formula & symmetry & method & plasma frequency [eV] & rms Fermi velocity [×10⁵ m/s] & resistivity times mean free path [×10⁻¹⁶ Ω m²] & lowest plasma frequency [eV] & highest plasma frequency [eV] & resistivity times mean free path along best axis [×10⁻¹⁶ Ω m²] \\
\hline
orthorhombic Rh7Y3P2 & Cmmm & r2SCAN meta-GGA & 3.23 & 3.66 & 18.6 & 2.78 & 3.81 & 13.4 \\
monoclinic AgPt5Pd12 & C2/m & r2SCAN meta-GGA & 4.79 & 3.21 & 9.02 & 4.25 & 5.17 & 7.75 \\
tetragonal PtIr2Nb & P4/mmm & r2SCAN meta-GGA & 4.99 & 4.87 & 10.7 & 4.84 & 5.06 & 10.3 \\
tetragonal RhNi2Zr2 & P4/mbm & r2SCAN meta-GGA & 3.80 & 3.30 & 11.9 & 3.48 & 4.38 & 10.0 \\